Calculated properties

TmYO4H2 in No. 6
functional: r2SCAN
conduction-band effective mass along b: 0.42 mₑ
m_e* at 8° from the (100) plane normal: 0.52 mₑ
m_e* (8° from [001]): 0.58 mₑ

Cs3Au2O4 in C2
functional: r2SCAN
effective mass of electrons at an angle of 9° to [10−1]: 4.5 mₑ
effective mass of electrons at an angle of 25° to [101]: 6.3 mₑ

C15H17N3 in No. 2
functional: r2SCAN+rVV10
effective mass of electrons at an angle of 14° to [1−1−1]: 1.8 mₑ
effective mass of electrons at an angle of 16° to the crystallographic b axis: 10 mₑ
effective mass of electrons at an angle of 17° to [1−11]: 19 mₑ

DyPtF7 in P21/c
functional: r2SCAN
effective electron mass at 13° to the ab-plane normal: 3.0 mₑ
effective mass m_n* for electrons 13° away from the a axis: 9.2 mₑ
conduction-band effective mass along b: 12 mₑ

Bi4Sc2Ba3 in No. 12
functional: r2SCAN+rVV10
m_e* (4° from [001]): 1.8 mₑ
conduction-band effective mass along b: 2.1 mₑ
m_e* at 4° from the (100) plane normal: 5.8 mₑ

YbKBr3 in No. 8
functional: r2SCAN+rVV10
effective mass of electrons at an angle of 23° to [101]: 0.40 mₑ
m_e* perpendicular to that axis: 0.39 mₑ

Ce3GeO8 in No. 121
functional: r2SCAN
m_e* (∥ ab): 39 mₑ

ordered Cs0.25Rb0.5Li0.25Br in No. 63
functional: r2SCAN+rVV10
electron effective mass along a: 0.39 mₑ
electron effective mass along [001]: 0.40 mₑ
conduction-band effective mass along b: 0.41 mₑ

C12H12N2 in No. 2
functional: r2SCAN+rVV10
m_e* at 29° from the (100) plane normal: 2.5 mₑ
effective mass of electrons at an angle of 8° to [10−1]: 2.7 mₑ
effective mass of electrons at an angle of 5° to the crystallographic b axis: 12 mₑ

K2OsCl4F2 in I4/mmm
functional: r2SCAN+rVV10
m_e* (∥ ab): 30 mₑ
electron effective mass along [001]: 34 mₑ

Na2TiSe3 in P21/m
functional: r2SCAN
conduction-band effective mass along b: 0.74 mₑ
effective mass of electrons at an angle of 2° to [10−1]: 22 mₑ
effective mass of electrons at an angle of 20° to [101]: 39 mₑ

OsFr3H7 in No. 42
functional: r2SCAN
conduction-band effective mass along b: 0.19 mₑ
electron effective mass along [001]: 0.77 mₑ
electron effective mass along a: 0.78 mₑ

Pd3Fr2S4 in No. 69
functional: r2SCAN+rVV10
electron effective mass along a: 0.72 mₑ
conduction-band effective mass along b: 1.2 mₑ
electron effective mass along [001]: 2.3 mₑ

SnPuBr6 in No. 12
functional: r2SCAN+rVV10
effective mass m_n* for electrons 9° away from the a axis: 5.2 mₑ
effective electron mass at 9° to the ab-plane normal: 24 mₑ

C6I2F4 in No. 14
functional: r2SCAN+rVV10
m_e* along [10−1]: 0.56 mₑ
conduction-band effective mass along b: 2.2 mₑ
effective mass of electrons at an angle of 6° to [101]: 2.5 mₑ

CsYCdBr6 in P312
functional: r2SCAN+rVV10
m_e* (∥ ab): 0.63 mₑ
electron effective mass along [001]: 1.4 mₑ